diffusion Monte Carlo on cohesion (with LDA's fixed nodes) gives BeSiAsP (Cc) a cohesive energy by diffusion Monte Carlo of 3.95 eV per atom. r2SCAN predicts that Ta$_{3}$SiC (Pnma) has a volume of 14.3 Å³/atom.